Simulation summary

Within r²SCAN, an O atom (bonded to 2 In, 1 Ga and 1 Zn; 2.78 Å from the defect) at interstitial H (charge +1; as a hydroxyl; nearest metals Ga at 2.6 Å, In at 2.6 Å, Zn at 2.6 Å, Zn at 2.9 Å and Ga at 3.2 Å) in am-InGaZnO4 (remark: not checked against measurements; a learned potential made the glass; includes a lasting rearrangement of the glass; without the cell's charged background, about 0.2 eV higher per unit of positive charge; with the core hole its sign may differ) is found to have an initial-state O 1s core-level binding energy shift relative to the O average in the defect-free film of -0.44 eV and an initial-state chemical shift of the O 1s XPS binding energy from the same atom's defect-free value of -0.59 eV.